compound & symmetry & theory & result & expt. \\
\hline
ilmenite-type calcium tin oxide & - & r2SCAN meta-GGA & average linear CTE at 1000 K 8.7 ×10⁻⁶ K⁻¹; average linear CTE at 1300 K 8.8 ×10⁻⁶ K⁻¹ & - \\
2H-CuAlO2 & P63/mmc & r2SCAN meta-GGA & average linear CTE at 100 K 1.8 ×10⁻⁶ K⁻¹; average linear CTE at 200 K 4.5 ×10⁻⁶ K⁻¹; average linear CTE at 300 K 6.3 ×10⁻⁶ K⁻¹; average linear CTE at 400 K 7.4 ×10⁻⁶ K⁻¹; average linear CTE at 500 K 8.0 ×10⁻⁶ K⁻¹; average linear CTE at 700 K 8.6 ×10⁻⁶ K⁻¹ & CuAlO2 (delafossite, R-3m): linear thermal expansion coefficient = 4.1 10⁻⁶/K (along c) \\